According to HSEsol, AgCu3Cl4 [No. 121] has a volume of 21 Å³ per atom.
At the r2SCAN level, LiNi2TeO6 [No. 7] shows a density of 5.69 g/cm³, an energy above competing phases of 14 meV/atom and a cohesive energy of 4.34 eV/atom.
At the PBE level, LiTa2WB6 [No. 2] shows a volume of 10 Å³ per atom.
At the r2SCAN+rVV10 level, TlMnCrO4 [No. 1] (remark: the magnetic order is undecided) shows a largest atomic moment of 2.58 μB, a magnetisation of 0.23 T and a lead of parallel spins over the best other order of -18 meV per magnetic atom.
According to r2SCAN, NaSr2LaTe4 [No. 65] has a formation energy of -1.8 eV per atom.
At the r2SCAN+rVV10 level, RbLiZnS2 [No. 119] shows a density of 3.49 g/cm³, an energy above competing phases of -42 meV/atom and a cohesive energy of 3.39 eV/atom.
According to r2SCAN, KNa3HgTe3 [No. 25] has a net magnetic moment of 0.0 μB per atom.
According to LDA, LiNiF3 [Pnma] has a largest atomic moment of 1.49 μB, a magnetisation of 0.00 T and a lead of parallel spins over the best other order of -82 meV per magnetic atom.
At the HSE06 level, Ac2ZnZrO6 [No. 12] shows a computed least direct gap of 6.00 eV and a density of 8.46 g/cm³.
According to r2SCAN, NaMn2O3 [No. 71] has a net magnetic moment of 0.0 μB per atom.
At the r2SCAN level, ScIn2Sn2 [No. 65] shows a volume of 25 Å³ per atom.
According to r2SCAN, YMnC [No. 134] has a density of 5.20 g/cm³, a cohesive energy of 5.32 eV/atom and a states at Fermi level of 0.541 per eV per atom.